rev-vdW-DF2 gives the reaction CH3CH(CH3)CH(CH3)CH3* → CH3CH(CH3)C(CH3)CH3* + H* on Ru(10-15) (remark: this method missed its lab check) a barrier height from the adsorbed reactant to the transition state of 0.42 eV and an E_TS − E(gas-phase reactant) of -0.48 eV.